DFT results

With HSE06 hybrid DFT, we obtain for La3AsTe2 in Immm, No. 71 a calculated VBM–CBM gap of 0.0 eV. With HSE06 hybrid DFT, we obtain for MgMnSiO4 in Pnma a calculated VBM–CBM gap of 4.5 eV. Calculations on HfZrO4 in P4/nbm with GW (G₀W₀@r2SCAN) yield a calculated VBM–CBM gap of 5.9 eV. With HSE06 hybrid DFT, we obtain for (C6H4O2)(C6I2F4) in P-1, No. 2 a calculated VBM–CBM gap of 1.9 eV. With r2SCAN meta-GGA, we obtain for NiPdCu3 in P-1, No. 2 a calculated VBM–CBM gap of 0.0 eV. With r2SCAN meta-GGA, we obtain for Zn3GaAl in P63mc a calculated VBM–CBM gap of 0.0 eV. Measurements on In2S3 (β, I41/amd) find a band gap of 2.1 eV (indirect). Calculations on indium sulfide (In2S3) in Fddd, No. 70 with HSE06 hybrid DFT yield a calculated VBM–CBM gap of 1.8 eV. Calculations on Rh4Pd5Si4 in I4/m, No. 87 with r2SCAN meta-GGA yield a calculated VBM–CBM gap of 0.0 eV. Calculations on TlThBr5 in Immm, No. 71 with r2SCAN+rVV10 yield a calculated VBM–CBM gap of 3.5 eV. Calculations on Ba3AgNbS6 in R-3c, No. 167 with HSE06 hybrid DFT yield a calculated VBM–CBM gap of 1.4 eV. With r2SCAN meta-GGA, we obtain for CuAg2Zn3 in C2/m a calculated VBM–CBM gap of 0.0 eV. With HSE06 hybrid DFT, we obtain for AuInTe2 in P-4m2, No. 115 a calculated VBM–CBM gap of 0.0 eV. With r2SCAN meta-GGA, we obtain for CaHf(AsO4)2 in I-4m2, No. 119 a calculated VBM–CBM gap of 4.4 eV. Calculations on Rb4ZnF6 in R-3c, No. 167 with HSE06 hybrid DFT yield a calculated VBM–CBM gap of 6.9 eV. With HSE06 hybrid DFT, we obtain for Cs2NaTlI4 in P2/m a calculated VBM–CBM gap of 4.0 eV. With HSE06 hybrid DFT, we obtain for NaPb2NpBr8 in P2/m a calculated VBM–CBM gap of 3.3 eV. Calculations on La2ScIr3Ge4 in P-4m2 with r2SCAN meta-GGA yield a calculated VBM–CBM gap of 0.0 eV. Calculations on RaCrN2 in Cmce, No. 64 with HSE06 hybrid DFT yield a calculated VBM–CBM gap of 0.6 eV. Calculations on CaRhSi in P4/nmm, No. 129 with r2SCAN meta-GGA yield a calculated VBM–CBM gap of 0.0 eV. Calculations on Ba2ZnP2 in Ibam, No. 72 with HSE06 hybrid DFT yield a calculated VBM–CBM gap of 1.2 eV. Calculations on Ba5Bi2O2 in P4/mmm, No. 123 with r2SCAN+rVV10 yield a calculated VBM–CBM gap of 0.5 eV. With HSE06 hybrid DFT, we obtain for phosphorus pentabromide (PBr5) in Pbcm, No. 57 a calculated VBM–CBM gap of 2.8 eV. With HSE06 hybrid DFT, we obtain for ScTaS4 in C2/m a calculated VBM–CBM gap of 0.7 eV. With r2SCAN meta-GGA, we obtain for Y2NiPt in Pmn21, No. 31 a calculated VBM–CBM gap of 0.0 eV. Calculations on Cu2C3N3H5I2 in P-1, No. 2 with HSE06 hybrid DFT yield a calculated VBM–CBM gap of 3.3 eV. Calculations on Cs2UHfS6 in R-3m with r2SCAN+rVV10 yield a calculated VBM–CBM gap of 0.5 eV. Calculations on cobalt manganite (CoMn2O4) in P41, No. 76 with HSE06 hybrid DFT yield a calculated VBM–CBM gap of 1.8 eV. Experimentally, CsCdAuS2 (phase not stated) has a band gap of 3.0 eV. With HSE06 hybrid DFT, we obtain for CsCdAuS2 in Cmme, No. 67 a calculated VBM–CBM gap of 3.1 eV. Calculations on LiTl2ScF6 in Fm-3m, No. 225 with r2SCAN meta-GGA yield a calculated VBM–CBM gap of 4.9 eV. Calculations on Ba2CuZrSe5 in Cmc21, No. 36 with HSE06 hybrid DFT yield a calculated VBM–CBM gap of 0.0 eV. Calculations on Li4VBr6F in Cm, No. 8 with HSE06 hybrid DFT yield a calculated VBM–CBM gap of 2.8 eV. With HSE06 hybrid DFT, we obtain for calcium peroxide (CaO2) in I4/mmm, No. 139 a calculated VBM–CBM gap of 5.0 eV.